PBEsol+DMFT gives substitutional S on the Se site (6-fold site) in Ba1 Mn1 Se3 Zn1 in Cmcm (1 of 18 replaced) (remark: not the ground state) a largest lasting moment of a d shell in the paramagnet of 4.830 μB and a largest instantaneous moment of a d shell of 4.847 μB.
PBEsol+DMFT predicts that Co3 Fe2 Mn1 in P4/mmm has a largest lasting moment of a d shell in the paramagnet of 3.402 μB and a largest instantaneous moment of a d shell of 3.594 μB.
PBEsol+DMFT gives a neutral vacancy on the Co sublattice in Ag3 Co2 Cu1 Sn2 in R-3m (calculated in a cell of 32 atoms) a largest lasting moment of a d shell in the paramagnet of 0.412 μB and a largest instantaneous moment of a d shell of 1.397 μB.
PBEsol+DMFT predicts that Fe6 Ge1 Si1 Sn1 in P-6 has a largest lasting moment of a d shell in the paramagnet of 1.827 μB, a largest instantaneous moment of a d shell of 2.294 μB and a mass enhancement of the quasiparticles of 3.939.
PBEsol+DMFT predicts that substitutional Ir on the Co site in Co1 In1 Sb1 in F-43m (1 of 8 replaced) has a largest lasting moment of a d shell in the paramagnet of 0.174 μB and a largest instantaneous moment of a d shell of 1.353 μB.
PBEsol+DMFT gives a (101) slab of Al3 Fe2 Mn1 in P4/mmm (5.4 Å thick film) a largest lasting moment of a d shell in the paramagnet of 2.858 μB and a largest instantaneous moment of a d shell of 3.193 μB.
PBEsol+DMFT predicts that a neutral vacancy on the Al sublattice in Al3 Ge2 Mn1 Y3 in P-62m (calculated in a cell of 27 atoms) (remark: not the ground state) has a largest lasting moment of a d shell in the paramagnet of 2.854 μB and a largest instantaneous moment of a d shell of 3.151 μB.
PBEsol+DMFT predicts that substitutional Pd on the Pt site in Na1 O4 Pt3 in Pm-3n (1 of 12 replaced) has a largest lasting moment of a d shell in the paramagnet of 0.073 μB and a largest instantaneous moment of a d shell of 0.938 μB.
PBEsol+DMFT predicts that C1 Cr1 N1 Nb1 in R3m has a largest lasting moment of a d shell in the paramagnet of 1.650 μB and a largest instantaneous moment of a d shell of 2.406 μB.
PBEsol+DMFT gives L12 Fe3Pt in Pm-3m a largest lasting moment of a d shell in the paramagnet of 2.276 μB and a largest instantaneous moment of a d shell of 2.645 μB.
PBEsol+DMFT gives a slab cut parallel to the (010) plane of Cr1 Pt5 (ca. 12 Å thick, outermost platinum exchanged for iridium) a largest lasting moment of a d shell in the paramagnet of 1.571 μB, a largest instantaneous moment of a d shell of 2.491 μB and a mass enhancement of the quasiparticles of 1.802.
PBEsol+DMFT predicts that a (001) slab of Al1 Fe1 in Imma (12.3 Å thick film) has a largest lasting moment of a d shell in the paramagnet of 2.038 μB and a largest instantaneous moment of a d shell of 2.402 μB.
PBEsol+DMFT predicts that a (10-11) slab of Co2 Sb3 in R-3c (10.5 Å thick film) has a largest lasting moment of a d shell in the paramagnet of 0.677 μB, a largest instantaneous moment of a d shell of 1.459 μB and a mass enhancement of the quasiparticles of 1.639.
PBEsol+DMFT predicts that a neutral vacancy on the F sublattice (next to 3 Li and 1 Mn) in F5 Li2 Mn1 in C2/c (calculated in a cell of 32 atoms) has a largest lasting moment of a d shell in the paramagnet of 4.884 μB and a largest instantaneous moment of a d shell of 4.895 μB.
PBEsol+DMFT predicts that substitutional Mo on the Al site (next to 8 Al and 3 Mn) in γ2-Mn5Al8 in R3m (1 of 16 replaced) has a largest lasting moment of a d shell in the paramagnet of 2.361 μB and a largest instantaneous moment of a d shell of 2.897 μB.
PBEsol+DMFT predicts that Cu2CrSe4 in P-42m has a largest lasting moment of a d shell in the paramagnet of 0.151 μB, a largest instantaneous moment of a d shell of 1.921 μB and a mass enhancement of the quasiparticles of 1.111.
PBEsol+DMFT predicts that a neutral vacancy on the Zr sublattice (site 1 of 2) in Mn1 S6 Ti1 Zr2 in R3 (calculated in a cell of 30 atoms) has a largest lasting moment of a d shell in the paramagnet of 4.138 μB and a largest instantaneous moment of a d shell of 4.226 μB.
PBEsol+DMFT gives Sc substituting for Mn in MnRu2Sb in Fm-3m (1 in 8) a largest lasting moment of a d shell in the paramagnet of 3.675 μB and a largest instantaneous moment of a d shell of 3.813 μB.
PBEsol+DMFT predicts that a sheet of NiS6F2 in C2/m (2 layers) (remark: not the ground state) has a largest lasting moment of a d shell in the paramagnet of 1.899 μB and a largest instantaneous moment of a d shell of 1.933 μB.
PBEsol+DMFT gives a neutral vacancy on the Zr sublattice in Li1 Pb1 Rh1 Zr1 in F-43m (calculated in a cell of 32 atoms) a largest lasting moment of a d shell in the paramagnet of 0.044 μB and a largest instantaneous moment of a d shell of 1.192 μB.
PBEsol+DMFT gives a neutral vacancy on the Cr sublattice in 2H-CrS2 in P63/mmc (calculated in a cell of 24 atoms) a largest lasting moment of a d shell in the paramagnet of 0.763 μB and a largest instantaneous moment of a d shell of 2.041 μB.
PBEsol+DMFT gives a neutral vacancy on the Se sublattice (site 2 of 2) in Se2 V1 in P63/mmc (calculated in a cell of 36 atoms) a largest lasting moment of a d shell in the paramagnet of 0.880 μB and a largest instantaneous moment of a d shell of 1.990 μB.
PBEsol+DMFT gives Cr substituting for Ni in Ni3Si in Pm-3m (1 in 24) a largest lasting moment of a d shell in the paramagnet of 2.806 μB and a largest instantaneous moment of a d shell of 3.202 μB.
PBEsol+DMFT gives substitutional Cu on the Si site in 1T-SiTe2 (1 of 9 replaced) a largest lasting moment of a d shell in the paramagnet of 0.017 μB and a largest instantaneous moment of a d shell of 0.401 μB.